DFT results

r2SCAN meta-GGA run on K8MnGa7O16(OH)4 (space group P1, triclinic) finished: ρ_calc = 3.41 g/cm3, E_compound − E_competing phases = 31 meV atom⁻¹, atomisation energy per atom = 4.19 eV/atom
r2SCAN meta-GGA run on Cu12Fe17OsO40 (space group C2/m, monoclinic) finished: ρ_calc = 5.72 g/cm3, E_compound − E_competing phases = 49 meV atom⁻¹, atomisation energy per atom = 4.84 eV/atom
r2SCAN meta-GGA run on Pt2TiGe (space group Pmm2, orthorhombic) finished: ρ_calc = 12.67 g/cm3, E_compound − E_competing phases = 29 meV atom⁻¹, atomisation energy per atom = 5.82 eV/atom, total density of states (TDOS) at E_F = 0.13 per eV per atom
r2SCAN+rVV10 run on TiVMoSe5 (space group P-1, triclinic) finished: ρ_calc = 6.04 g/cm3, E_compound − E_competing phases = 41 meV atom⁻¹, atomisation energy per atom = 4.68 eV/atom, total density of states (TDOS) at E_F = 0.23 per eV per atom
r2SCAN meta-GGA run on Fe3GaO6 (space group Pna2_1, orthorhombic) finished: ρ_calc = 5.27 g/cm3, E_compound − E_competing phases = 27 meV atom⁻¹, atomisation energy per atom = 5.15 eV/atom
r2SCAN meta-GGA run on YGa3Ge (space group P-1, triclinic) finished: ρ_calc = 6.24 g/cm3, E_compound − E_competing phases = 7 meV atom⁻¹, atomisation energy per atom = 3.77 eV/atom, total density of states (TDOS) at E_F = 0.19 per eV per atom
r2SCAN meta-GGA run on Nb5V2N8 (space group Cmcm, orthorhombic) finished: ρ_calc = 7.13 g/cm3, E_compound − E_competing phases = 66 meV atom⁻¹, atomisation energy per atom = 6.56 eV/atom, total density of states (TDOS) at E_F = 0.23 per eV per atom
r2SCAN+rVV10 run on Pt2Se (space group P-1), no spin finished: ρ_calc = 14.68 g/cm3, atomisation energy per atom = 5.24 eV/atom, total density of states (TDOS) at E_F = 0.527 per eV per atom
r2SCAN+rVV10 run on Mo2CoAs3 (space group R-3c) finished: ρ_calc = 8.41 g/cm3, E_compound − E_competing phases = 120 meV atom⁻¹, atomisation energy per atom = 4.55 eV/atom, total density of states (TDOS) at E_F = 0.31 per eV per atom
r2SCAN meta-GGA run on Ga4O5 (space group P2_1, monoclinic) finished: ρ_calc = 5.61 g/cm3, E_compound − E_competing phases = 31 meV atom⁻¹, atomisation energy per atom = 4.75 eV/atom
r2SCAN meta-GGA run on LaNiB (space group P4/nmm, tetragonal) finished: ρ_calc = 6.24 g/cm3, E_compound − E_competing phases = 50 meV atom⁻¹, atomisation energy per atom = 5.30 eV/atom, total density of states (TDOS) at E_F = 0.55 per eV per atom
r2SCAN meta-GGA run on Hf5Fe2Cu (space group P3m1, trigonal) finished: ρ_calc = 12.45 g/cm3, E_compound − E_competing phases = 52 meV atom⁻¹, total density of states (TDOS) at E_F = 0.61 per eV per atom